hexagonal Mo2ScB6 (No. 191) was studied in r2SCAN, where its density of states within about 0.4 eV of the Fermi energy equals 0.395 states/eV per atom, its modulus of rigidity (Hill average) equals 197.5 GPa, its polycrystalline Young's modulus (Hill) equals 477.6 GPa, its c11 equals 597.4 GPa, its c12 equals 103.3 GPa and its c13 equals 176.4 GPa.
Within r2SCAN+D3(BJ), C8H6N2O2Te4 (P-1) (at 1.5 GPa) is found to have a density of states within about 0.4 eV of the Fermi energy of 0.067 states/eV per atom.
tetragonal NiAl2 (No. 140) was studied in WC, where its density of states within about 0.4 eV of the Fermi energy equals 0.406 states/eV per atom.
CuGe2Sb3 (Cc) (at 1 GPa) was studied in WC, where its density of states within about 0.4 eV of the Fermi energy equals 0.169 states/eV per atom.